When a (100) slab of Hg1 Na2 Se4 Sn1 in I-4, tetragonal (slab thickness = 16.8 Å) is calculated with TM, the theoretical electronic band gap is 1.45 eV.
We ran SevenNet-0 (machine-learned potential) on C1 Nb1 Ta1 in P3m1, trigonal and found that its cell volume per atom is 14.2 Å^3/atom.
We ran r²SCAN+SOC on the neutral V_Sb defect (site 4 of 4) in Ga1 In4 P1 Sb4 in Cm, monoclinic (vs. pure elements, 30 atoms/cell) (remark: doubtful: it includes the strain energy of another functional's geometry) and found that its energy of formation is 2.83 eV.
We ran PET-OMat-S (machine-learned potential) on Ag1 Sr4 in Fdd2, orthorhombic (remark: without LO-TO splitting) and found that its top zone-centre optical mode is 127 cm-1.
When a (010) slab of alpha-PbCl2-type MnF2 (slab thickness = 10.5 Å) is calculated with r²SCAN+rVV10 (remark: not the ground state), the net magnetic moment μ is 1.67 μB/atom.
We ran PBEsol on the Ge_Ga defect in Ga2 In1 Mg9 in P4/mmm, tetragonal (sublattice concentration 1/8) and found that its density of electronic states g(E) within roughly 0.4 eV on either side of the Fermi level is 0.393 states/eV per atom.
When the Ru_Fe defect in Al2 Fe2 Ir2 Ti1 Zr1 in P-4m2, tetragonal (sublattice concentration 1/8) is calculated with GW (G₀W₀@r²SCAN), the theoretical width of the largest electronic gap close to EF is 0.882 eV and the theoretical energy separation between the highest filled and lowest empty states is 0.882 eV.
When the F_O defect in alpha-PbO2 in Pbcn, orthorhombic (sublattice concentration 1/16) is calculated with r²SCAN, the cell parameter a is 5.071 Å, the lattice constant b is 5.996 Å, the lattice constant c is 5.534 Å, the average bond length at the dopant site (3 nearest neighbors) is 2.328 Å and the lattice volume change on a per-atom basis is 2.246 %.
When the (110) surface of TaTe2Br2 in C2/m (11.1 Å film) is calculated with HISS, the work function is 5.52 eV.
When the neutral V_O defect (site 1 of 4) in Hf1 O8 Ti1 W2 in Imm2, orthorhombic (vs. pure elements, 36 atoms/cell) is calculated with PBEsol (remark: doubtful: the cell isn't fully relaxed), the energy of formation is 5.72 eV.
When Na2MnSiSe4 in P-4 is calculated with r²SCAN, the cell parameter a is 6.686 Å and the lattice constant c is 9.479 Å.
When the neutral Kr_i defect in Ag12 Au3 In1 in P4/mmm, tetragonal (vs. pure elements, 32 atoms/cell) is calculated with r²SCAN+rVV10 (remark: doubtful: it includes the strain energy of another functional's geometry), the energy of formation is 6.83 eV.
When the neutral V_Pt defect in Ba1 N1 Pt1 in P4_2/mmc, tetragonal (24-atom simulation cell) is calculated with HSE06, the density of electronic states g(E) within roughly 0.4 eV on either side of the Fermi level is 0.281 states/eV per atom.
We ran rMS-RPBEl on a (100) surface slab of Ni2 Sb1 Zr2 (thickness t ≈ 10 Å (ordered-cell indices), Au substitution at the outermost Ni sites) and found that its work function is 3.95 eV.
We ran r²SCAN+D4 on a (110) slab of Al4 Ga1 N5 in I4/m, tetragonal (slab thickness = 4.6 Å) and found that its specific surface energy is 2.95 J/m².
We ran r²SCAN+SOC on Al1 Cd1 S1 Sb1 in R3m, rhombohedral (remark: doubtful: it includes the strain energy of another functional's geometry) and found that its ΔHf is -0.59 eV/atom.